First-principles data

Compound  Space group  Case  Method  Remark  Result  expt.
Ir3Co  R-3m  -  hybrid DFT (HSE06)  doubtful: it includes the strain energy of another functional's geometry  formation energy -0.03 eV/atom  -
V3W3N4  P4mm  -  PET-MAD-S 1.6 (machine-learned potential)  -  elastic constant C44 105.8 GPa; Poisson's ratio (Hill average) 0.307; longitudinal speed of sound in a polycrystal 6.165 km/s; transverse speed of sound in a polycrystal 3.255 km/s; elastic Debye temperature 495.8 K  -
Y3NiGa3Si2  P-62m  (10-10) surface plane, 17.6 Å film  MS-B86bl  -  density of states within about 0.2 eV of the Fermi level 0.423 states/eV per atom  -
FeCo3Pd2  P-3m1  (10-10) surface plane, 6.8 Å film  r2SCAN+rVV10  -  computed band gap 0.00 eV  -
V5Ru2  C2/m  -  hybrid DFT (HSE06)  -  computed band gap 0.00 eV  -
Pd3Pb2Se2  R-3m  Sb-for-Pb substitution (6-fold site), 1 in 8  r2SCAN+SOC  -  substitution energy 0.47 eV  -
Au8InSn2  C2/m  -  DFT (r2SCAN)  -  density of states within about 0.4 eV of the Fermi level 0.318 states/eV per atom  -
LiBeAs  P63mc  -  MACE-MPA-0 (machine-learned potential)  -  shear modulus (Hill average) 44.96 GPa; Young's modulus (Hill average) 113.3 GPa; elastic constant C11 137.3 GPa; elastic constant C12 65.34 GPa; elastic constant C13 39.50 GPa; elastic constant C33 144.4 GPa  -
LiAgMn2TiSe6  P312  -  DFT (r2SCAN)  -  computed band gap 0.00 eV  -
Lu2GeSiO7  Cm  neutral vacancy on the Lu sublattice, 33-atom cell  RS-DDH  -  computed widest gap near the Fermi level 4.067 eV; computed gap between filled and empty levels 2.846 eV; net spin moment of the cell 3 μB; largest spin moment on one atom 0.712 μB  -
LaZnAl2Si  I4mm  neutral vacancy on the La sublattice, 25-atom cell, from the pure elements  BEEF-vdW  doubtful: it includes the strain energy of another functional's geometry  formation energy 3.18 eV  -
Ga2AsSb  Pmn2_1  (110) surface plane, 8.1 Å film  HISS  -  computed band gap 1.30 eV  bulk GaAs0.5Sb0.5 (alloy, F-43m): band gap = 0.81 eV